First-principles data

According to DFT-PBEsol, ordered Sr$_{0.5}$Ca$_{0.5}$O$_2$ in C2/m has a formation energy of -2.0 eV/atom.